First-principles data

wurtzite-derived Mg2SbN3 by r2SCAN -> m_pol (holes) 1.8 m0
hexagonal yttrium hydroxide by r2SCAN -> m_pol (holes) 4.3 m0
AlInN2 in I-42d, tetragonal by r2SCAN -> m_pol (holes) 1.6 m0
KSb in P2_1/c, monoclinic by r²SCAN+rVV10 and r²SCAN -> m_pol (holes) 2.4 m0
Mo3Se4S2 in P3m1 by r²SCAN+rVV10 and r²SCAN -> m_pol (holes) 1.1 m0
Zn4CdSe5 in R3m, rhombohedral by r2SCAN -> m_pol (holes) 1.4 m0
Cd3Se2S in Cc, monoclinic by r²SCAN+rVV10 and r²SCAN -> m_pol (holes) 0.91 m0
delafossite ScAgO2 by r2SCAN -> m_pol (holes) 1.5 m0